DFT results

DFT-r2SCAN run on normally bonded Si-Si pair near the interface between SiO2 and the (001) face of Si0.5Ge0.5 constrained to the Si in-plane lattice parameter, 1.6 Å into the Si0.5Ge0.5 from interface 1, at a site bonded to 1 Ge + 1 O + 2 Si (remark: one site in one model; shallow levels aren't counted) finished: stable charge across the gap of Si0.5Ge0.5 = 0.00 e
DFT-r2SCAN run on undercoordinated Si site (one dangling bond, back bonds to Ge, O and Si) with additional hydrogen near the interface of HfO2/SiO2 on (001)-oriented Si0.5Ge0.5 pseudomorphically strained to Si, d = 0.6 Å into Si0.5Ge0.5, measured from interface 1 (SiO2 on the upper (001) face of Si0.5Ge0.5) (remark: one site in one model; shallow levels aren't counted; a lower structure may be missing) finished: stable charge across the gap of Si0.5Ge0.5 = 0.00 e